First-principles data

Within HSE, W2O4(PO4) (P212121) is found to have a free path beyond which half of the heat is carried at 300 K by the Boltzmann equation in HSE06 of 11.9 nm and a share of the heat-carrying phonons' scattering that is by four-phonon collisions at 300 K by the Boltzmann equation in HSE06 of 12.2 %. Within HSE, Mn5O8 (C2/m) is found to have a free path beyond which half of the heat is carried at 300 K by the Boltzmann equation in HSE06 of 49.8 nm and a share of the heat-carrying phonons' scattering that is by four-phonon collisions at 300 K by the Boltzmann equation in HSE06 of 5.4 %. Within HSE, iron orthosilicate (Fe2SiO4) (Pnma) is found to have a free path beyond which half of the heat is carried at 300 K by the Boltzmann equation in HSE06 of 14.3 nm and a share of the heat-carrying phonons' scattering that is by four-phonon collisions at 300 K by the Boltzmann equation in HSE06 of 10.4 %. the copper nickel manganese oxide CuNiMnO4 (Imma) was studied in HSE, where its free path beyond which half of the heat is carried at 300 K by the Boltzmann equation in HSE06 equals 20.0 nm and its share of the heat-carrying phonons' scattering that is by four-phonon collisions at 300 K by the Boltzmann equation in HSE06 equals 13.4 %. Within HSE, BaHf(BO3)2 (R-3c) is found to have a free path beyond which half of the heat is carried at 300 K by the Boltzmann equation in HSE06 of 11.8 nm, a mean lattice thermal conductivity with one isotope of each element at 300 K by the Boltzmann equation in HSE06 of 2.50 W/(m K) and a share of the heat-carrying phonons' scattering that is by four-phonon collisions at 300 K by the Boltzmann equation in HSE06 of 22.3 %. Within HSE, kilchoanite (tricalcium disilicate) is found to have a free path beyond which half of the heat is carried at 300 K by the Boltzmann equation in HSE06 of 19.0 nm, a mean lattice thermal conductivity with one isotope of each element at 300 K by the Boltzmann equation in HSE06 of 2.22 W/(m K) and a share of the heat-carrying phonons' scattering that is by four-phonon collisions at 300 K by the Boltzmann equation in HSE06 of 7.6 %. Within HSE, the nickel palladium fluoride NiPdF6 (R-3) is found to have a free path beyond which half of the heat is carried at 300 K by the Boltzmann equation in HSE06 of 38.2 nm and a share of the heat-carrying phonons' scattering that is by four-phonon collisions at 300 K by the Boltzmann equation in HSE06 of 8.2 %. Within HSE, the magnesium nickel fluoride MgNi2F6 (P-31m) is found to have a free path beyond which half of the heat is carried at 300 K by the Boltzmann equation in HSE06 of 18.3 nm and a share of the heat-carrying phonons' scattering that is by four-phonon collisions at 300 K by the Boltzmann equation in HSE06 of 6.1 %. alpha-bismuth oxide was studied in HSE, where its free path beyond which half of the heat is carried at 300 K by the Boltzmann equation in HSE06 equals 14.3 nm, its mean lattice thermal conductivity with one isotope of each element at 300 K by the Boltzmann equation in HSE06 equals 1.77 W/(m K), its share of the heat-carrying phonons' scattering that is by four-phonon collisions at 300 K by the Boltzmann equation in HSE06 equals 10.7 % and its lattice thermal conductivity in its best direction at 300 K by the Boltzmann equation in HSE06 equals 2.25 W/(m K). CoAs2O6 (P-31m) was studied in HSE, where its free path beyond which half of the heat is carried at 300 K by the Boltzmann equation in HSE06 equals 41.0 nm and its share of the heat-carrying phonons' scattering that is by four-phonon collisions at 300 K by the Boltzmann equation in HSE06 equals 6.0 %. the manganese vanadium oxide MnVO4 (Imma) was studied in HSE, where its free path beyond which half of the heat is carried at 300 K by the Boltzmann equation in HSE06 equals 16.9 nm and its share of the heat-carrying phonons' scattering that is by four-phonon collisions at 300 K by the Boltzmann equation in HSE06 equals 21.7 %. CaGd2Te4 (P2/m) was studied in HSE, where its free path beyond which half of the heat is carried at 300 K by the Boltzmann equation in HSE06 equals 23.6 nm and its share of the heat-carrying phonons' scattering that is by four-phonon collisions at 300 K by the Boltzmann equation in HSE06 equals 8.0 %.